DFT results

RPBE-D3//r2SCAN+rVV10 gives SiMe3Cl adsorbed on α-cristobalite SiO2(101) with 4.9 single silanols per nm² (molecular adsorption, coverage 0.61 nm⁻²) (remark: the same calculation in r2SCAN+rVV10 missed its lab check) an adsorption energy E_ads (negative = exothermic) of -0.49 eV.

RPBE-D3//r2SCAN+rVV10 gives NH3 adsorbed on silicon (100)-(2×1) terminated with one Cl per dimer atom (molecular adsorption, coverage 0.85 nm⁻²) (remark: not checked against measurements) an adsorption energy E_ads (negative = exothermic) of -0.12 eV.

RPA@PBEsol//r2SCAN+rVV10 gives MoOCl4 adsorbed on amorphous Al2O3 with 7.2 OH per nm² (coverage 0.90 per nm², intact) (remark: not checked against measurements; one small patch, and a learned potential made the glass; the surface is metastable, as it has a lower form) an adsorption energy E_ads (negative = exothermic) of -1.32 eV.

r2SCAN+rVV10 predicts that HCl adsorption complex on hydroxylated m-HfO2(-111) (2.3 terminal OH/nm², 2.3 bridging OH/nm², 2.3 H2O/nm²) (molecular adsorption, coverage 0.76 nm⁻²) (remark: not checked against measurements; at best metastable, as a reacted form is lower in r2SCAN+rVV10) has an adsorption energy E_ads (negative = exothermic) of -0.46 eV.